Q: What does r²SCAN on HSE06 geometries give for substitutional Rh on the Ga site in wurtzite gallium nitride (charge -1, spin 3/2, about C3v symmetry, nucleus: Ga with 4 N at 1.93 to 1.95 Å, 6.38 Å from the atom with the most spin, mean of 6 alike) (remark: the isotropic part lacks core polarization; in a test radical the isotropic part was over 25% off the all-electron value)?
A: The ⁶⁹Ga isotropic hyperfine coupling is 3.13 MHz and the ⁶⁹Ga anisotropic hyperfine parameter b (A∥ = a + 2b) is 0.18 MHz.

Task: estimate the DD-PBE0 on HSE06 geometries result for a pair made of substitutional Sn on the Ga site and substitutional Zn on the Ga site in beta-gallium(III) oxide (space group C2/m) (charge +1, spin 1/2, on the Ga site with 4 O at a mean 1.84 Å and the Ga site with 6 O at a mean 2.00 Å, about Cs symmetry, nucleus: Ga with 6 O at 1.92 to 2.08 Å, 2.05 Å from the atom with the most spin, mean of 2 alike) (remark: the isotropic part lacks core polarization).
Answer: ⁶⁹Ga isotropic hyperfine coupling -49.9 MHz and ⁶⁹Ga anisotropic hyperfine parameter b (A∥ = a + 2b) -0.61 MHz